Simulation summary

Task: estimate the r2SCAN+rVV10 result for MgAl₂Te₄ in No. 166.
Answer: average electron effective mass 0.34 mₑ

Task: estimate the r2SCAN result for Y₂Bi₄O₉ in No. 21.
Answer: average electron effective mass 0.36 mₑ

Task: estimate the r2SCAN result for KAgTe2 in P4/mbm.
Answer: average electron effective mass 0.57 mₑ

Q: What does r2SCAN+D4 give for Lu2CI2 in R-3m?
A: The average electron effective mass is 0.49 mₑ.

Q: What does r2SCAN give for CdGeO₃ in No. 15?
A: The average electron effective mass is 0.29 mₑ.

Task: estimate the r2SCAN+rVV10 result for KCd₄SbP₂ in No. 166.
Answer: average electron effective mass 0.11 mₑ

Task: estimate the r2SCAN result for SnAsI in No. 160.
Answer: average electron effective mass 0.26 mₑ

Q: What does r2SCAN give for Ag3AuSe2 in Cmme?
A: The average electron effective mass is 0.22 mₑ.

Q: What does r2SCAN+rVV10 give for PdIBr in No. 7?
A: The average electron effective mass is 0.50 mₑ.

Task: estimate the r2SCAN+rVV10 result for Bi2O2ICl in P4mm.
Answer: average electron effective mass 0.39 mₑ

Q: What does r2SCAN give for SnSiN2 in Cmce?
A: The average electron effective mass is 0.42 mₑ.

Task: estimate the r2SCAN+rVV10 result for Rb₂TlInBr₆ in No. 225.
Answer: average electron effective mass 0.31 mₑ

Task: estimate the r2SCAN result for AgAlP2S6 in C2.
Answer: average electron effective mass 0.46 mₑ

Task: estimate the r2SCAN+rVV10 result for In₂AsSeI in No. 31.
Answer: average electron effective mass 0.15 mₑ

Q: What does r2SCAN+D4 give for ScSiTe3 in R-3?
A: The average electron effective mass is 0.79 mₑ.

Task: estimate the r2SCAN+rVV10 result for TlBa2BiS4 in P2/c.
Answer: average electron effective mass 0.45 mₑ